Computed values

crystal	case	theory	remark	core-level Co 2p3/2 binding energy (from the Fermi level, calibrated to one measured line) [eV]
bare CoSi₂(111) slab whose topmost trilayer is Si–Co–Si	surface Co atom (bonded to 7 Si, and to Cl of the adsorbate; 0.5 Å below the adsorbate-free surface's top heavy atom) beside reacted BCl3 (split into BCl2 (on Co and Si) and Cl (on Co and Si)), 0.91 nm⁻² coverage	r²SCAN ΔSCF on r²SCAN+rVV10 geometries	its lab check passed, but had no case like this; its calibration, in a metal, may not carry over; other products may be lower	778.23
bare Co(0001)	surface Co atom (bonded to 9 Co, and to C of the adsorbate; 0.1 Å above the adsorbate-free surface's top heavy atom; one of 2 alike) beside reacted AlEt3 (split into C4H10Al (on Co) and C2H5 (on Co)), coverage 1.19 per nm²	r²SCAN ΔSCF on r²SCAN+rVV10 geometries	its lab check passed, but had no case like this; its calibration, in a metal, may not carry over; other products may be lower; about the mean of a spin-split line	778.39